DFT results

monoclinic LaAgO2 [P2/c, no. 13] was studied in HSE, where its average bond length from Ag to its 2 closest atoms equals 2.102 angstrom.